| Compound | System | Theory | Remark | ⟨H–X⟩ bond length [Å] | Shortest bond distance involving hydrogen [Å] | H effective coordination number |
|---|---|---|---|---|---|---|
| anatase TiO2 with 1 N for O and 1 interstitial H in 8 formula units | lowest arrangement found, stress-free, space group Cm | r²SCAN+rVV10 | not checked against measurements | 1.027 | 1.027 | 1 |